Formula, Space group, Functional, Shortest O–neighbor distance in the first coordination shell [angstrom], d_max from O to its first coordination shell [angstrom]
SiO2, Cc, r²SCAN, 1.603, 1.616